First-principles data

Compound & Symmetry & Functional & Result \\
\hline
Ba8RhP3Br4 & R-3m & r2SCAN+rVV10 & number of 5p electrons per barium atom in filled states 6.0; occupied Ba 5p band centre relative to the VBM -12.79 eV; number of 4d electrons per rhodium atom in filled states 9.2; occupied Rh 4d band centre relative to the VBM -0.48 eV; number of 3p electrons per phosphorus atom in filled states 5.0; occupied P 3p band centre relative to the VBM -0.43 eV \\
uranium aluminum carbide (UAl₃C₃) & P6₃/mmc & r2SCAN & electronic DOS at the Fermi energy 0.18 per eV per atom \\
Ba-Rh-In compound BaRhIn₄ & Cmcm & r2SCAN & number of 5p electrons per barium atom in filled states 5.9; mean energy of the filled barium 5p states measured from the Fermi level -13.40 eV; number of 4d electrons per rhodium atom in filled states 8.5; mean energy of the filled rhodium 4d states measured from the Fermi level -2.06 eV; number of 5s electrons per indium atom in filled states 1.2; mean energy of the filled indium 5s states measured from the Fermi level -5.20 eV \\
BaGa2SiO6 & C2/c & r2SCAN & theoretical density 4.53 g/cm3 \\